First-principles data

formula; system; functional; remark; leaving-group distance d(Mg–O_lg) at the attacked Mg [Å]; Mg(attacked)–F(molecule) distance [Å]; F–H distance (F from the molecule, H the transferred atom) [Å]; separation between the departing oxygen and the hydrogen being transferred [Å]
non-crystalline MgAl₂O₄; reaction Mg-O + HF → Mg-F + H-O of one molecule with one Mg-O bond, at one 2.12 Å bond picked for a low product, with the attacked Mg bonded to 5 O, and the leaving O to 1 Al and 3 Mg at angles of 83°, 88° and 128° to the bond, in the product; r2SCAN+rVV10; "a learned potential made the glass; other bonds change too; the molecule falls apart with no barrier; the attacked bond doesn't fully break"; 2.23; 1.91; 2.69; 0.98